DFT results

initially bare Ge(100), with buckled dimers (p(2×2)), after adsorbing 6.3 HF per nm², 1.28 nm² cell / r2SCAN+rVV10 (remark: a rebuilt layer, which a real surface needn't reach; from a provisional projection) / bond-averaged F-Ge ICOHP for added F atoms with Ge coordination number 1: -6.56 eV / mean F-Ge bond order (ICOBI) for added F bonded to 1 Ge: 0.63